DFT results

Formula  Symmetry  Theory  Formation energy per atom [eV per atom]
monoclinic ULaCs2S4  P2/m, #10  r2SCAN+rVV10  -1.97
tetragonal PdNi3Ti8  P4/mmm, #123  r2SCAN  -0.32
SrHf7O15  P-1  r2SCAN  -3.70
rhombohedral ordered Cs0.5Li0.5GaI4  R-3, #148  r2SCAN+rVV10  -0.94
hexagonal NiY2Si3  P6/mmm, #191  r2SCAN  -0.90
orthorhombic RuPuCsO6  Imma, #74  r2SCAN+U  -1.98
RbTlAg2Cl4  I222  r2SCAN+rVV10  -1.18
rhombohedral Au3BaKH6  R3, #146  r2SCAN  -0.26
BaAg3Ga2  Cmcm  r2SCAN  -0.27
monoclinic PmK3Sb2Te6  C2/m, #12  r2SCAN+rVV10  -0.96
rhombohedral V3Ta2Si  R-3m, #166  r2SCAN  -0.37
tetragonal SnPt4Sr2Sb3  P-4m2, #115  r2SCAN  -0.86
rhombohedral U3Na4S8  R-3m, #166  r2SCAN+rVV10  -1.64
triclinic C20H30N8O8  P-1, #2  r2SCAN+rVV10  -0.24
orthorhombic Cu2Ir4B3  Amm2, #38  r2SCAN  -0.21
trigonal Sn6Au3Pd  P3m1, #156  r2SCAN  -0.17